| Formula | Case | Method | Remark | log10 k_HPL at 100 °C (k in cm³/molecule/s) | log10 k_HPL at 200 °C (k in cm³/molecule/s) | log10 k_HPL at 300 °C (k in cm³/molecule/s) | log10 k_HPL at 400 °C (k in cm³/molecule/s) |
|---|---|---|---|---|---|---|---|
| WBr5 + SiH2Cl2 → WHBr4 + SiHBrCl2 (gas-phase ligand exchange) | - | transition-state theory with Eckart tunneling on ωB97M-V//ωB97X-D3(BJ) | not checked against measurements; strong spin-orbit coupling is left out | -23.4 | -21.8 | -20.8 | -20.0 |
| gas-phase reaction Al(CH3)3 + SiCl(OSiH3)3 → Al(CH3)2Cl + Si(CH3)(OSiH3)3 | second reactant: a molecular model of a chloride; surface modeled: silica | transition-state theory with Eckart tunneling on PBE0-D3(BJ)//ωB97X-D3(BJ) | not checked against measurements | -26.3 | -24.2 | -22.7 | -21.6 |
| insertion channel of the gas-phase SiF2 + CrO2Cl2 reaction leading to CrO2(SiClF2)Cl | - | transition-state theory with Eckart tunneling on ωB97M-V//ωB97X-D3(BJ) | this method missed its lab check on rates; may be far slower at low pressure | -16.8 | -16.3 | -15.9 | -15.6 |
| protolytic elimination of HCl from Ta(CH3O)3Cl2 + CH3OH to form Ta(CH3O)4Cl in the gas phase | - | transition-state theory with Eckart tunneling on PBE0-D3(BJ)//ωB97X-D3(BJ) | the same calculation in ωB97M-V missed its lab check on rates; overstated, as the saddle lies below the reactants | -14.3 | -14.4 | -14.4 | -14.4 |
| the gas-phase ligand exchange TiH(CH3)Cp2 + SiH4 → TiH2Cp2 + SiH3CH3 | - | transition-state theory with Eckart tunneling on PW6B95-D3(BJ)//ωB97X-D3(BJ) | not checked against measurements | -22.6 | -21.0 | -20.0 | -19.2 |
| protolytic elimination of C2H6 from Zn(C2H5)(OH) + H2O to form Zn(OH)2 in the gas phase | - | transition-state theory with Eckart tunneling on PBE0-D3(BJ)//ωB97X-D3(BJ) | the same calculation in ωB97M-V missed its lab check on rates | -24.3 | -22.2 | -20.6 | -19.5 |
| protolytic elimination of CH4 from TaH(CH3)2Cl2 + H2 to form TaH2(CH3)Cl2 in the gas phase | - | transition-state theory with Eckart tunneling on PBE0-D3(BJ)//ωB97X-D3(BJ) | the same calculation in ωB97M-V missed its lab check on rates | -23.6 | -21.3 | -19.7 | -18.6 |
| protolytic elimination of HCl from NbH2Cl3 + H2 to form NbH3Cl2 in the gas phase | - | transition-state theory with Eckart tunneling on PW6B95-D3(BJ)//ωB97X-D3(BJ) | the same calculation in ωB97M-V missed its lab check on rates | -29.6 | -26.0 | -23.5 | -21.8 |
| the gas-phase protolysis Nb(N(CH3)2)5 + H2O2 → Nb(N(CH3)2)4(OOH) + HN(CH3)2 | - | transition-state theory with Eckart tunneling on ωB97M-V//ωB97X-D3(BJ) | this method missed its lab check on rates; part of the path wasn't followed, so the barrier may be higher; overstated, as the saddle lies below the reactants | -11.4 | -12.2 | -12.7 | -13.0 |
| IrCl(CO)2 + CH3OH → IrH(CH3O)Cl(CO)2 (gas phase, oxidative addition) | - | transition-state theory with Eckart tunneling on PW6B95-D3(BJ)//ωB97X-D3(BJ) | the same calculation in ωB97M-V missed its lab check on rates; may be far slower at low pressure; the pair may be trapped as a complex | -20.4 | -19.2 | -18.4 | -17.8 |
| gas-phase ligand exchange Ru(Me-amd)2(CO)2 + SiH(CH3)3 → RuH(Me-amd)(CO)2 + Si(CH3)3(N(C(CH3)(NCH3))(CH3)) | Me-amd: N,N'-dimethylacetamidinate | transition-state theory with Eckart tunneling on PBE0-D3(BJ)//ωB97X-D3(BJ) | not checked against measurements; part of the path wasn't followed, so the barrier may be higher | -30.3 | -27.6 | -25.7 | -24.4 |
| protolytic elimination of HI from Hf(OH)2I2 + H2O to form Hf(OH)3I in the gas phase | - | transition-state theory with Eckart tunneling on PBE0-D3(BJ)//ωB97X-D3(BJ) | the same calculation in ωB97M-V missed its lab check on rates | -16.7 | -15.9 | -15.4 | -15.0 |